α-cristobalite SiO2(101) with 4.9 single silanols per nm², band of the bend of OH bonded to Hf and Si (one mode per cell) at the reacting site before the step O-HfCl3* + Me2NNH2 → O-HfCl2(NHNMe2)* + HCl (earlier: HfCl4 binds at O-H and loses Cl as HCl), 1.6 nm² cell | r2SCAN+rVV10 (remark: such values missed their lab check in r2SCAN+rVV10) | vibrational frequency in the harmonic approximation: 1136 cm^-1 | harmonic frequency with H replaced by D: 870 cm^-1
zinc-blende InP [F-43m], Pt on In's site, in its lowest form at each charge | DD-r2SCAN (remark: the spin is unsure) | E(0/-1) - E_VBM: 0.90 eV | d(ET − EV)/dp, 0/-1 level: -5 meV/GPa | pressure coefficient of the (0/-1) transition level relative to the conduction band, as depth below the CBM: 93 meV/GPa
wurtzite GaN [P63mc], Li on Ga's site next to Si on Ga's site, charge 0, Cs symmetry, local vibrational mode: the 7th highest of 11, in a phonon gap | DFT (r2SCAN) (remark: its lab check passed, but had no case like this) | vibrational frequency in the harmonic approximation: 405 cm^-1 | harmonic vibrational frequency with silicon-30 substituted for the defect's silicon-28 atom: 399 cm^-1 | ω_harm (⁶Li substituted for ⁷Li at the defect Li): 406 cm^-1 | mode wavenumber in the harmonic approximation (one N 1.79 Å from the defect's Si labelled as ¹⁵N rather than ¹⁴N): 404 cm^-1
elemental ruthenium [P63/mmc, No. 194], (10-11)[-12-10] shear loading, all other σij = 0 | DFT (r2SCAN) (remark: past the first instability in r2SCAN) | shear-induced dilatation at 14% shear strain: 1.2 % | shear-induced dilatation at 17.5% shear strain: 1.9 % | shear-induced dilatation at 18.8% shear strain: 2.2 % | shear-induced dilatation at 21% shear strain: 2.6 % | shear-induced dilatation at 24.5% shear strain: 3.1 %
clean (-111) face of HfO2 in the monoclinic phase, F atom (bonded to B) of intact adsorbed BF3, coverage = 0.76/nm2 | PBEsol ΔSCF on r2SCAN+rVV10 geometries (remark: its lab check passed, but had no case like this) | EB(F 1s) (adsorbate-free surface E_vac = 0, calibrated to one experimental line): 691.29 eV
oxygen interstitial defect in a-In-Ga-O, In/Ga = 1/1, site whose relaxed q = 0 state is a peroxy group, bonds in Å: first O to Ga 1.91 and In 2.38, second O to In 2.12 and 2.13 | HISS (remark: a learned potential made the glass; not checked against measurements, and a related check on crystals missed; a single hole may be bound too weakly; one site in one model) | U_eff: -1.19 eV
Σ3 (111)[1-10] symmetric tilt grain boundary in fluorite CoSi2, 30-site bicrystal, 3.8 Å wide at its narrowest, GBs every 15 Å, 450 eV basis cutoff, strained along the GB normal at 0 K with lateral lattice constants fixed, ε = 0 at the pristine bicrystal length, positive = tensile | DFT (PBEsol) (remark: a lower structure of the boundary may exist; the cell has a further fault beside this boundary) | normal traction at 15.75% strain: 29.1 GPa
clean (010) face of orthorhombic NiSi (Pnma, shortest axis b), surface Ni atom (bonded to 4 Si, and to 2 C of the adsorbate; 0.2 Å above the adsorbate-free surface's top heavy atom) beside adsorbed MgCp2 (with a ligand detached from its metal), coverage = 0.89/nm2 | PBEsol ΔSCF on r2SCAN+rVV10 geometries (remark: its lab check passed, but had no case like this; the thin slab distorts; the surface is metastable, as it has a lower form; partly dissociated, with a bond stretched by over 18%; at best metastable, as a reacted form is lower) | Ni 2p3/2 CLS relative to the substrate component: -0.66 eV
clean (110)-oriented tungsten surface, one impact of a neutral 5 eV H atom, perpendicular impact, aimed 0.87 Å laterally from a surface W atom at the very top and 0.84 Å from a deeper W atom 2.1 Å beneath the top, 0 K slab | r2SCAN molecular dynamics (remark: not checked against measurements; one trajectory, not a mean; leaves out the loss to the electrons, which may be larger) | exit angle of the scattered H from the surface normal: 79 ° | angle between the incident and final velocities of the scattered H: 101 °
amorphous multicomponent oxide with In, Ga and Zn cations in a mole ratio of 5:1:3, Zn atom (neighbours O at 1.93, 1.94 and 1.96 Å; H at 1.70 Å; nearest metal In at 2.96 Å; 1.7 Å from the defect) at interstitial H (charge -1; as H on metal; nearest metals Zn at 1.7 Å, In at 1.9 Å, Zn at 2.5 Å, Ga at 2.9 Å and In at 3.2 Å) | HSE06 on r2SCAN geometries (remark: such values missed their lab check; a learned potential made the glass; usually not the lowest form at this charge) | zinc-67 quadrupolar coupling C_Q: 19.2 MHz | EFG asymmetry parameter η: 0.34
gas-phase ion-pair formation e⁻ + Zr(OMe)4(OMe2) → Zr(OMe)4⁻ + Me2O⁺ + e⁻ | PBE0-D3(BJ)//ωB97X-D3(BJ) (remark: not checked against measurements) | thermochemical threshold Eth(0 K): 10.45 eV
bare TiN (100) substrate, surface Ti atom (bonded to 5 N, and to Br of the adsorbate; level with the adsorbate-free surface's top heavy atom; one of 4 alike) beside intact adsorbed SiBr4, coverage = 0.86/nm2 | RPBE ΔSCF on r2SCAN+rVV10 geometries (remark: its lab check passed, but had no case like this; partly dissociated, with a bond stretched by over 18%; its calibration, in a metal, may not carry over; at best metastable, as a reacted form is lower) | Ti 2p3/2 binding energy (referenced to the Fermi level, calibrated to one measured line): 454.91 eV
homogeneous gas reaction in which Pt(CH3)2 oxidatively adds PH3 to afford PtH(CH3)2(PH2) | CCSD(T)//ωB97X-D3(BJ) (remark: the same calculation in ωB97M-V missed its lab check on transition metals' reaction enthalpies; a species has a lower, rearranged form; strong spin-orbit coupling is left out; a species is a high-lying triplet, not what would really form) | enthalpy change from reactants to products at 298 K: 71.2 kJ mol⁻¹
bixbyite yttrium sesquioxide, Al–N complex (Al_Y–N_O), charge +2, C1 symmetry, local vibrational mode: the highest of 5, mainly a stretch of O-N | HSE06 at r2SCAN's lattice (remark: its lab check passed, but had no case like this) | vibrational frequency in the harmonic approximation: 1035 cm^-1
rupture of the Ti–O linkage of TiF3–OSi(OH)3 (a molecular model of titanium silicate) on reaction with HF in water, with 3 extra explicit water molecules and 1 M etchant, route where the new group first attaches to the metal | ωB97M-V/SMD//B3LYP-D4 (remark: this method missed its lab check; includes the metal's uptake of water; the metal may hold too few waters; forms with a further bridge, which can be much lower, were left out) | electronic energy of the post-reaction complex with respect to the separated reactants: -119.9 kJ mol⁻¹
the reaction HI* → H* + I* on Ir(111) precovered with 2.5 Me-amd per nm², 1.61 nm² cell, Me-amd: N,N'-dimethylacetamidinate | RPBE//rev-vdW-DF2 (remark: the saddle is mainly another motion than the bond's breaking) | ETS − EIS, with the adsorbed reactant as initial state: 0.23 eV | reverse reaction barrier with respect to separately adsorbed products: 1.64 eV
intermediate species formed as Pt(CH2CHCH2)2 and HI undergo gas-phase protonolysis to Pt(CH2CHCH2)I and CH3CHCH2, S = 0, its only reacting bonds being the original Pt–C and the newly formed Pt–I | ωB97X-D3(BJ) | entropy change from the isolated reactants at 298 K and 1 bar: -140.8 J/(mol K) | length of the additional Pt-H bond between the two reactants: 1.56 angstrom | Pt-H Mayer bond order (extra bond between the reactants): 0.81 | q_Hirshfeld (first reactant fragment): 0.36 e
amorphous multicomponent oxide with In, Ga and Zn cations in a mole ratio of 3:1:2, O atom (neighbours Zn at 1.98 Å (which has 4 O), Zn at 2.08 Å (4 O), In at 2.14 Å (6 O), In at 2.16 Å (6 O)), defect-free, melt-quenched sample 6, broadened by 1 eV, energy scale aligned to the experimental peak of ZnO | r2SCAN with a full core hole (remark: not checked against measurements; a learned potential made the glass) | O K-edge absorption cross section at the 1st of 3 peaks: 0.89 Mb | O K-edge absorption cross section at the 2nd of 3 peaks: 0.95 Mb | O K-edge XAS peak height (absolute cross section, 3rd of 3 peaks): 0.81 Mb
an extra Pt atom in amorphous Ru50Ti50, relaxed from the largest voids, mean over sites | PBEsol on r2SCAN geometries (remark: the same calculation in r2SCAN missed its lab check; a learned potential made the glass; single hops understate the barrier to diffusion) | lowest barrier for a single hop: 1.17 eV
Si(110), with one H on each top Si atom, etch step (*Si)SiF3 → *SiF + SiF2(g) (SiF2 leaving; once the site has reacted with 2 HF), 1.25 nm² cell | r2SCAN+rVV10 (remark: this method missed its lab check on barriers; a lower path may exist) | ΔE‡: 1.85 eV
CuAlP2Se6 (monolayer, CuInP2S6-type), upward dipole, relaxed starting from a polar structure | r2SCAN+rVV10 (remark: not checked against measurements; another form is lower than the polar one) | smallest Al-Se separation for Al atoms having 6 neighbors: 2.52 angstrom | longest Al–Se contact around Al in 6-fold coordination: 2.66 angstrom | r(Cu–Se) at the 3-coordinate Cu site: 2.34 angstrom
diffusion of S along the Σ11 (332)[1-10] symmetric tilt GB in fcc Cu | RPBE (remark: the same calculation in r2SCAN missed its lab check) | energy of S in the substitutional position above its ground-state configuration there: 0.01 eV | energy difference between the substitutional S–vacancy pair on Cu sites and the most stable state of S there: 0.23 eV | excess energy of interstitial or interstitialcy S over the most favorable S state there: 0.00 eV
Zn3 cluster on Rh(111), lowest-energy geometry found, no chemical reaction with the support | DFT (PBEsol) (remark: the same calculation in r2SCAN+rVV10 missed its lab check) | binding energy per atom relative to isolated adatoms (positive = bound): 0.10 eV | reaction energy for cluster(N) → cluster(N−1) + isolated adatom, all adsorbed: 0.23 eV | formation energy per atom relative to the bulk metal: -0.52 eV | binding energy per atom relative to free atoms (positive = bound): 2.10 eV
Hf-substituted perovskite SrZrO3 (2 Hf on Zr sites per 8 formula units), single stress-free SQS cell, P21/m | HSE06 on r2SCAN+rVV10 geometries (remark: not checked against measurements) | calculated band gap: 5.43 eV